Compound & Symmetry & Functional & Result \\
\hline
La2AuZn3Ge4 & P-4m2, no. 115 & r²SCAN & unscreened plasma energy of free electrons 4.51 eV; least unscreened plasma energy over polarisations 1.74 eV; lowest plasmon 14.03 eV; plasmonic quality −ε1/ε2 at 633 nm 0.05; sunlight absorbed by an opaque piece 39 %; daylight through a 10 nm film 18 % \\
Zr2Ag2Zn15 & R-3m, no. 166 & r²SCAN & unscreened plasma energy of free electrons 3.80 eV; least unscreened plasma energy over polarisations 3.75 eV; lowest plasmon 12.93 eV; sunlight absorbed by an opaque piece 41 %; daylight through a 10 nm film 23 %; width of hyperbolic range 0.00 eV \\
Sr3MgRh3 & Cmcm, no. 63 & r²SCAN & unscreened plasma energy of free electrons 2.41 eV; least unscreened plasma energy over polarisations 1.80 eV; lowest plasmon 6.80 eV; sunlight absorbed by an opaque piece 49 %; daylight through a 10 nm film 29 %; width of hyperbolic range 0.00 eV \\
YAlGe2 & I4/mmm, no. 139 & r²SCAN & unscreened plasma energy of free electrons 4.17 eV; least unscreened plasma energy over polarisations 2.53 eV; lowest plasmon 15.78 eV; sunlight absorbed by an opaque piece 45 %; daylight through a 10 nm film 17 %; width of hyperbolic range 0.00 eV \\